[binary-encounter-Bethe (BEB) theory on Hartree-Fock orbitals with an ωB97M-V threshold] gaseous SiH2I, name: iodosilyl radical (remark: not checked against measurements): total electron-impact ionization cross section at the peak = 9.59 Å², E(σ_max) for electron-impact ionization = 54 eV